{"formula": "β-tin", "sg": "I4_1/amd", "case": "under uniaxial strain of -0.8% in the [110] direction", "xc": "DFT (PBEsol)", "remark": "without LO-TO splitting", "maximum zone-center phonon frequency (no LO-TO splitting) [cm-1]": 139, "experimental value": "unstrained Sn (β-Sn, I41/amd): highest zone-centre phonon 132.5 cm⁻¹ (Γ5 mode, neutron scattering)"}
{"formula": "trigonal TiS2 (titanium disulfide)", "sg": "P-3m1", "case": "+0.5% (0001) biaxial strain", "xc": "GFN1-xTB (tight binding)", "remark": "doubtful: it relaxed to a cell whose proportions differ from the given one's by over 8%", "softest optical mode frequency at q = 0 (negative if unstable) [cm-1]": 220.9}
{"formula": "monoclinic iridium cobalt nickel silicide (IrCoNi2Si4)", "sg": "Pm", "case": "+2.4% (001) biaxial strain", "xc": "DFT (PBE)", "V/N [Å3/atom]": 13.1}
{"formula": "GaAlPSb", "sg": "Pmm2", "xc": "MACE-MPA-0 (machine-learned potential)", "GH [GPa]": 33.34, "E_Hill [GPa]": 85.55, "Poisson's ratio νH in the Hill approximation": 0.283, "empirical-model Hv [GPa]": 5.034, "aggregate compressional wave velocity VP [km s⁻¹]": 5.139, "aggregate shear-wave velocity VS [km s⁻¹]": 2.827}
{"formula": "monoclinic zirconium molybdenum oxide (ZrMoO5)", "sg": "Pm", "xc": "DFT (PBE)", "remark": "without LO-TO splitting", "maximum zone-center phonon frequency (no LO-TO splitting) [cm-1]": 840}
{"formula": "monoclinic copper cadmium sulfide (CuCdS2)", "sg": "C2/m", "xc": "PBE+D3", "density of states N(E) averaged over approximately EF ± 0.2 eV [states/eV per atom]": 0.347, "Fermi-surface average of vF [10⁵ m/s]": 5.226}
{"formula": "NbRu2IrO8", "sg": "Imm2", "case": "at 10 GPa", "xc": "DFT (r2SCAN)", "V/N [Å3/atom]": 10.5}
{"formula": "orthorhombic zirconium molybdenum iron germanide (ZrMo3Fe3Ge6)", "sg": "Cmm2", "case": "[010]–[100] shear strain: +3.6%", "xc": "DFT (PBE)", "remark": "not the ground state", "total magnetic moment per atom [μB per atom]": 0.54}
{"formula": "WVS2Te2", "sg": "P3m1", "case": "+4.5% biaxial strain in the (0001) plane, other dimensions held", "xc": "DFT (LDA)", "total magnetic moment per atom [μB per atom]": 0.10}
{"formula": "tetragonal strontium hafnium tin oxide (Sr2HfSnO6)", "sg": "I4/m", "case": "under uniaxial strain of +2% in the [110] direction", "xc": "DFT (LDA)", "remark": "without LO-TO splitting", "maximum zone-center phonon frequency (no LO-TO splitting) [cm-1]": 808}
{"formula": "Fe", "sg": "Fm-3m", "xc": "DFT (r2SCAN)", "remark": "doubtful", "density of states N(E) averaged over approximately EF ± 0.2 eV [states/eV per atom]": 1.595, "Fermi-surface average of vF [10⁵ m/s]": 3.763}
{"formula": "hexagonal cobalt silicide (Co7Si4)", "sg": "P-6m2", "xc": "MACE-MPA-0 (machine-learned potential)", "GH [GPa]": 73.58, "E_Hill [GPa]": 198.2, "elastic tensor component C11 [GPa]": 355.9, "elastic tensor component C12 [GPa]": 205.5, "elastic tensor component C13 [GPa]": 132.4, "elastic tensor component C33 [GPa]": 310.0}
{"formula": "trigonal magnesium zinc oxide (MgZn4O5)", "sg": "P3m1", "case": "P3m1 configuration, 10% heteroatomic pairs", "xc": "DFT (PBEsol)", "formation energy per atom [eV/atom]": -1.73}
{"formula": "tetragonal bismuth titanium aluminum oxide (Bi2TiAlO6)", "sg": "P4/mmm", "xc": "SevenNet-l3i5 (machine-learned potential)", "V/N [Å3/atom]": 11.7}
{"formula": "In8Se5S3", "sg": "P3m1", "case": "+2.25% shear strain between [1-100] and [11-20]", "xc": "PBE+D3(BJ)", "elastic strain energy [meV atom⁻¹]": 0.976, "τ [GPa]": 0.502}
{"formula": "monoclinic SnGeSi6", "sg": "Pm", "xc": "DFT (PBE)", "computed bandgap energy [eV]": 0.23}
{"formula": "cubic intermetallic Mn2PdAu", "sg": "Fm-3m", "xc": "PET-OMat-S (machine-learned potential)", "remark": "not the ground state; without LO-TO splitting", "maximum zone-center phonon frequency (no LO-TO splitting) [cm-1]": 182}
{"formula": "magnesium calcium chloride (MgCaCl4)", "case": "nanosheet", "xc": "DFT (PBE)", "CBM depth below vacuum [eV]": 2.71}
{"formula": "rhombohedral InGaSbAs", "sg": "R3m", "xc": "PBE+D3(BJ)", "density of states N(E) averaged over approximately EF ± 0.2 eV [states/eV per atom]": 0.111}
{"formula": "cubic intermetallic Li6Fe2Zn5", "sg": "I-43m", "xc": "DFT (PBE)", "V/N [Å3/atom]": 14.6}
{"formula": "hexagonal intermetallic Co3NiCu3Zn", "sg": "P-6m2", "xc": "MACE-MPA-0 (machine-learned potential)", "formation energy per atom [eV/atom]": 0.08}
{"formula": "monoclinic ZrTiO4 (zirconium titanate)", "sg": "P2_1", "case": "under uniaxial strain of +1.5% in the [010] direction", "xc": "DFT (LDA)", "remark": "doubtful", "hole effective mass (harmonic mean over directions) [m_e]": 1.433}
{"formula": "rhombohedral thallium gallium aluminum antimonide (TlGa3AlSb5)", "sg": "R3m", "xc": "SCAN", "remark": "doubtful: it includes the strain energy of another functional's geometry", "formation energy per atom [eV/atom]": -0.10}
{"formula": "monoclinic WMoN3F3", "sg": "Cm", "xc": "PET-OMat-S (machine-learned potential)", "B0 [GPa]": 90}
{"formula": "hexagonal AlNbSe2Te2", "sg": "P-6m2", "xc": "rev-vdW-DF2", "V/N [Å3/atom]": 23.9}
{"formula": "TiSi2O6", "sg": "C222", "case": "at 2 GPa", "xc": "DFT (PBEsol)", "cell length a [Å]": 5.120, "b lattice parameter [Å]": 9.348, "unit-cell edge length c [Å]": 5.795, "volumetric mass density [g/cm3]": 2.395, "mean NN distance [Å]": 1.635, "average Ti-site bond length (4 nearest neighbors) [Å]": 1.792}
{"formula": "Al3In", "sg": "Pm-3m", "case": "-0.75% biaxial strain in the (111) plane", "xc": "DFT (PBE)", "remark": "without LO-TO splitting", "maximum zone-center phonon frequency (no LO-TO splitting) [cm-1]": 241}
{"formula": "body-centered cubic strontium", "xc": "MACE-MPA-0 (machine-learned potential)", "B0 [GPa]": 12, "experimental value": "Sr (Fm-3m): bulk modulus 11.6 GPa (298 K, isothermal)"}
{"formula": "tetragonal intermetallic Eu7Co4InGa12", "sg": "P4/m", "xc": "PBE+U", "formation energy per atom [eV/atom]": -0.33}
{"formula": "monoclinic indium gallium aluminum nitride (InGaAl2N4)", "sg": "Cm", "xc": "DFT (PBEsol)", "minimum first-shell coordination distance d_min of Ga [Å]": 1.923, "first-shell Ga bond distance (max.) [Å]": 1.998}
{"formula": "orthorhombic GeSiO4", "sg": "Ima2", "case": "keeping the SnSiO4 lattice", "xc": "DFT (PBE)", "computed bandgap energy [eV]": 2.51}
{"formula": "monoclinic indium gallium tin oxide (InGaSnO5)", "sg": "P2/m", "xc": "DFT (PBEsol)", "computed bandgap energy [eV]": 1.19}